DFT results

Compound & Symmetry & Case & Theory & Result \\
\hline
BaFe2P4 & I4/mmm & - & r²SCAN & ρ 4.97 g/cm³; energy relative to the most stable decomposition products 118 meV per atom; E_coh 4.13 eV atom⁻¹; density of states at the Fermi level 0.66 per eV per atom \\
ThAsN & I4/mmm & no spin & r²SCAN+rVV10 & E_f -1.53 eV atom⁻¹ \\
Cs3Li2Au3Se4 & P2/m & - & r²SCAN+rVV10 & total magnetic moment per atom 0.00 Bohr magnetons per atom \\
potassium beryllium silicide (KBeSi) & P-6m2 & - & r²SCAN & E_f 0.28 eV atom⁻¹ \\
Sc2BPS6 & R3 & - & diffusion Monte Carlo on cohesion (with LDA's fixed nodes, against r²SCAN+rVV10) & change in cohesive energy on going from DFT to diffusion QMC -0.28 eV atom⁻¹ \\
nickel bismuth antimonide (Ni2Bi2Sb) & P63/mmc & - & r²SCAN & E_f -0.09 eV atom⁻¹ \\
sodium lithium gallium phosphide (NaLi2GaP2) & I-42d & - & DD-r²SCANH with spin-orbit coupling & calculated band gap Eg 2.52 eV \\
rubidium yttrium oxide (RbYO2) & R-3m & - & DD-r²SCANH with spin-orbit coupling & DD-r2SCANH minimum direct gap minus fundamental gap 0.18 eV \\